monoclinic Cl4CsInZn (space group P2_1/m)
functional: r2SCAN + SOC
valence-band spin splitting: 0.00 meV
valence-band spin-splitting constant: 0.00 eV Å
spin-orbit-induced spin splitting in the conduction band: 0.00 meV
spin-splitting coefficient αCB: 0.00 eV Å

orthorhombic CuNb3Rh4 (space group Pmma)
functional: r2SCAN meta-GGA
formation energy per atom: -0.40 eV atom⁻¹

orthorhombic Br2ClK5O (space group Immm)
functional: r2SCAN + SOC
valence-band spin splitting: 0.00 meV
valence-band spin-splitting constant: 0.00 eV Å
spin-orbit-induced spin splitting in the conduction band: 0.00 meV
spin-splitting coefficient αCB: 0.00 eV Å

hexagonal Sb3SrZn3 (space group P6_3/m)
functional: r2SCAN+rVV10
dNN(Zn–Sb): 2.62 angstrom
dNN(Sr–Sb): 3.46 angstrom

tetragonal BrIRb (space group I4/mmm)
functional: r2SCAN+rVV10
energy above hull (E_hull): 21 meV/atom
cohesive energy per atom: 2.57 eV atom⁻¹
mass density: 3.82 g/cm3
formation enthalpy with spin-orbit coupling: -1.307 eV atom⁻¹

tetragonal CoFeLa2Si2 (space group P-4m2)
functional: r2SCAN meta-GGA
avg. Im ε_inter for λ from 800 to 2500 nm: 29

Cl (space group Cmce)
functional: r2SCAN+rVV10
shear modulus: 6.7 GPa
modulus of elasticity: 17.0 GPa
negative ratio of transverse to axial strain: 0.27
mass density: 2.30 g/cm3
B: 11.8 GPa
universal anisotropy index A^U: 3.9
experimental value: density = 2.03 g/cm³ (orthorhombic), bulk modulus = 13.1 GPa (solid)

trigonal F6LiNaSi (space group P312)
functional: HSE06 hybrid DFT
calculated min. direct gap: 10.43 eV
calculated SOC-corrected band gap: 10.28 eV

orthorhombic Al2Ge2Y3 (space group Immm)
functional: r2SCAN meta-GGA
number of electrons in occupied 4d states per Y atom: 2.1
DOS-weighted average of E − EF over occupied Y 4d states: -1.87 eV
number of electrons in occupied 3p states per Al atom: 2.2
DOS-weighted average of E − EF over occupied Al 3p states: -3.02 eV
number of electrons in occupied 4s states per Ge atom: 1.3
DOS-weighted average of E − EF over occupied Ge 4s states: -8.94 eV

CaZn10Ga2 (space group Fmmm)
functional: r2SCAN meta-GGA
Vzz(Ca): -0.63 ×10²¹ V/m²
Ca quadrupolar asymmetry parameter ηQ: 0.01
magnitude of the Ca quadrupole coupling constant: 0.623 MHz
highest nuclear quadrupole resonance frequency of calcium: 0.133 MHz
Vzz(Ga): -2.61 ×10²¹ V/m²
Ga quadrupolar asymmetry parameter ηQ: 0.57

monoclinic La6Rh2Sn (space group C2/m)
functional: r2SCAN meta-GGA
average QTAIM atomic volume of La: 27.3 Å³
average QTAIM atomic volume of Rh: 27.4 Å³
average QTAIM atomic volume of Sn: 47.8 Å³

Mn3GeO6 (space group R3)
functional: r2SCAN+U
number of electrons in occupied 2p states per O atom: 5.1
band center ε_2p − E_VBM of occupied O states: -4.05 eV

orthorhombic Bi2CaO5 (space group Cmcm)
functional: r2SCAN meta-GGA
dip position in the reflection spectrum: 600 nm
reflectance at the dip: 8 %

trigonal GeI2NdSm (space group P3m1)
functional: r2SCAN+rVV10 shifted to the HSE06 gap
remark: 4f levels left out
calculated energy difference ΔE (absorption onset minus band gap): 0.32 eV
absorption threshold for vertical transitions at α = 10 μm⁻¹: 0.77 eV
direct absorption coefficient at 589 nm: 32 per μm
ideal solar conversion efficiency of a 0.5 micron thick PV cell without phonon-assisted absorption: 8.6 %

monoclinic La6P3S2Se (space group C2/m)
functional: r2SCAN+rVV10
elastic constant C11: 177 GPa
elastic constant C12: 28.5 GPa
elastic constant C13: 33.0 GPa
elastic constant C22: 140 GPa
elastic constant C23: 74.8 GPa
elastic constant C33: 133 GPa

orthorhombic HfPt2Zn2 (space group Fddd)
functional: r2SCAN meta-GGA
Hf 5d partial density of states at the Fermi level per eV per Hf atom: 0.23
Pt 5d partial density of states at the Fermi level per eV per Pt atom: 0.074
Zn 3d partial density of states at the Fermi level per eV per Zn atom: 0.004

rhombohedral Al3Co8Cr4Ge (space group R-3m)
functional: r2SCAN meta-GGA
average QTAIM atomic volume of Cr: 10.1 Å³
average QTAIM atomic volume of Co: 14.1 Å³
average QTAIM atomic volume of Al: 5.2 Å³
average QTAIM atomic volume of Ge: 13.2 Å³

Mg2SnN (space group R-3m)
functional: r2SCAN meta-GGA
Sn 5s partial density of states at the Fermi level per eV per Sn atom: 0.069
Sn 5p partial density of states at the Fermi level per eV per Sn atom: 0.68
N 2p partial density of states at the Fermi level per eV per N atom: 0.12

AuTi4S8 (space group F-43m)
functional: r2SCAN meta-GGA
Au 5d partial density of states at the Fermi level per eV per Au atom: 0.063
Ti 3d partial density of states at the Fermi level per eV per Ti atom: 1.33
S 3p partial density of states at the Fermi level per eV per S atom: 0.098

orthorhombic BaS3V (space group Cmc2_1)
functional: GW (G0W0 from r2SCAN)
calculated min. direct gap: 1.03 eV
calculated SOC-corrected band gap: 1.03 eV
quasi-particle pole strength at the valence band top: 0.66
Z factor at the conduction band edge: 0.67

SrTi(PO4)2 (space group C2/c)
functional: r2SCAN meta-GGA
shear modulus: 49.7 GPa
modulus of elasticity: 122 GPa
negative ratio of transverse to axial strain: 0.23
mass density: 3.47 g/cm3
B: 67.3 GPa
universal anisotropy index A^U: 0.73
experimental value: density = 3.492 g/cm³ (single crystal, 298 K, X-ray density, single-crystal X-ray diffraction)

orthorhombic CaO3Zr (space group Cmcm)
functional: r2SCAN meta-GGA
Pugh ratio (K/G): 2.07
longitudinal wave speed cL: 7.17 km/s
transverse wave speed cT: 3.89 km/s
mean sound speed: 4.34 km/s
Debye temperature: 555 K
minimum lattice contribution to the thermal conductivity: 1.5 W/(m·K)

trigonal Ga3O14Pb3SbSi2 (space group P321)
functional: HSE06 hybrid DFT
calculated energy band gap: 4.21 eV

FrAl(SO4)2 (space group P-3)
functional: HSE06 hybrid DFT
calculated energy band gap: 7.39 eV